- bare Pnma-NiSi(010) (shortest cell edge along b), surface Si atom (bonded to 4 Ni and Si, and to Br of the adsorbate; 0.1 Å above the adsorbate-free surface's top heavy atom; one of 2 alike) beside reacted Br2 (split into 2 × Br (on Si)), coverage 0.89 per nm²: r2SCAN+rVV10 (remark: the thin slab distorts; the surface is metastable, as it has a lower form; other products may be lower) minimum Si–Ni bond length 2.26 Å, largest bond length d(Si–Ni) 2.43 Å, interatomic distance between bonded Si atoms 2.48 Å, substrate–adsorbate bond distance d(Si–Br) 2.26 Å
- gas-phase dissociation GeMe3(O2CH)⁻ (in loosely held pieces) → GeMe2(O2CH) + CH3⁻: ωB97M-V//ωB97X-D3(BJ) (remark: not checked against measurements; the ion is at best metastable) D(0 K) 2.84 eV
- GeTe (space group R3m), polar rhombohedral structure, in tension along [10-10], other stresses relaxed: HSE06 on r2SCAN geometries (remark: on a coarse k-mesh that may miss the band edges) E_g at σ_max(r2SCAN) 0.95 eV
- neutral Os atom interacting with a neutral Au atom in vacuum, lowest electronic state found, the interaction energy over the bare nuclei's repulsion: scalar-relativistic r2SCAN (remark: not checked against measurements; lacks spin-orbit coupling, which matters here) ratio of the interatomic potential to the unscreened nuclear Coulomb repulsion at 2 Å 1.08e-05, ratio of the interatomic potential to the unscreened nuclear Coulomb repulsion at 2.2 Å -4.49e-05, ratio of the interatomic potential to the unscreened nuclear Coulomb repulsion at 2.4 Å -6.58e-05
- clean (101̄0) facet of Ru, MoO2Cl2 adsorbed, 0.92 nm² cell: transition-state theory on r2SCAN+rVV10 (remark: r2SCAN+rVV10's magnetism here may be an artefact) Arrhenius activation energy of molecular desorption at 250 °C 4.71 eV, log10 of the desorption prefactor of the molecularly adsorbed species in s⁻¹ at 250 °C 18.0, base-10 logarithm of the rate constant for desorption of the intact molecule in s⁻¹ at 150 °C -38.2, base-10 logarithm of the rate constant for desorption of the intact molecule in s⁻¹ at 250 °C -27.4, base-10 logarithm of the rate constant for desorption of the intact molecule in s⁻¹ at 350 °C -20.2, base-10 logarithm of the rate constant for desorption of the intact molecule in s⁻¹ at 450 °C -14.9
- gas-phase reaction Hf(N(CH3)2)3Cp + SiH3NHSiH3 → Hf(N(SiH3)2)(N(CH3)2)2Cp + HN(CH3)2, second reactant: a molecular model of an imide bridge; surface modeled: silicon nitride: ωB97X-D3(BJ) bond length r(Hf–N) (reactant 1, reacting bond) 2.05 Å, Hf–N Mayer bond order in the first reactant (reacting bond) 1.04, q_Hirshfeld(Hf) in the first reactant 0.63 e, R_H–N (reacting bond in reactant 2) 1.01 Å, Mayer bond order in reactant 2 of the H–N bond involved in the reaction 0.91
- neutral Nb atom interacting with a neutral Tc atom in vacuum, lowest electronic state found, relative to the separate atoms: scalar-relativistic LDA (remark: not checked against measurements) V(r = 0.7 Å) 851.4 eV, V(r = 0.8 Å) 507.1 eV, V(r = 0.9 Å) 296.1 eV, V(r = 1 Å) 171.8 eV, V(r = 1.1 Å) 98.77 eV, V(r = 1.2 Å) 55.01 eV
- gaseous BMe2Et, name: ethyldimethylborane: ωB97X-D3(BJ) zero-point vibrational energy 3.882 eV